Formula  Space group  System  Theory  Lowest optical phonon at the zone centre (negative if imaginary) [cm⁻¹]
O2V  #225  using the CrO2 cell parameters  PET-OMat-S (machine-learned potential)  363.7
MgO2  Pa-3  -  optB88-vdW  223.1